r2SCAN+rVV10 run on isolated GaN(110) slab of 3 cation planes built from the B1 (Fm-3m) phase, bare surfaces (remark: not checked against measurements) finished: energy of the crystal that it was cut from relative to the bulk wurtzite (P63mc) phase = 867.8 meV per cation